Calculated properties

r2SCAN+rVV10 gives the reaction Ru(tmm)(CO)3 → Ru(tmm)(CO)2* + CO* (Ru(tmm)(CO)3 = tricarbonyl(trimethylenemethane)ruthenium) at a full inhibitor layer of butylsilane (bound by SiH3(nBu) → SiC4H11* + ½ H2; 5.6 per nm²), less one molecule per cell, on bare TiN(100) (1.78 nm² cell) (remark: not checked against measurements) an adsorbed-product state energy with respect to the isolated reactants of 1.24 eV.
HSE06-D3(BJ)//r2SCAN+rVV10 predicts that the reaction [C4H9S]* + HfCl4 → Cl* + [C4H9S]HfCl3* at a full inhibitor layer of butanethiol (bound by BuSH + OH* → C4H9S* + H2O; 3.8 per nm²) on m-HfO2(-111) with surface hydroxyls present as bridging OH (2.3 nm⁻²) and terminal OH (2.3 nm⁻²) (in-plane cell area 1.31 nm²) (remark: not checked against measurements; in the adsorbed product the ligand only bridges to the surface) has an adsorbed-product state energy with respect to the isolated reactants of -2.10 eV.
rev-vdW-DF2//r2SCAN+rVV10 gives the reaction O-H* + SiHCl3 → O-SiCl3* + H2 on a-Al2O3 slab with 7.2 surface OH per nm² (in-plane cell area 1.11 nm²) (remark: not checked against measurements; one patch of a glass that a learned potential made; other bonds change too; the slab has a lower form) an adsorbed-product state energy with respect to the isolated reactants of -1.24 eV.
rev-vdW-DF2//r2SCAN+rVV10 gives the reaction O-H* + Mo(NMe2)4 → O-Mo(NMe2)3* + HNMe2 (Mo(NMe2)4 = tetrakis(dimethylamido)molybdenum) on W native oxide, modeled as a-WO3 with 4.1 OH/nm² (in-plane cell area 1.46 nm²) (remark: not checked against measurements; one patch of a glass that a learned potential made) an adsorbed-product state energy with respect to the isolated reactants of -2.32 eV, a ΔE_r for non-interacting reactants going to non-interacting products of -1.42 eV, an overall energy change from isolated reactants to isolated products (with annealing of the surface) of -1.49 eV and a gaseous product desorption energy of 0.90 eV.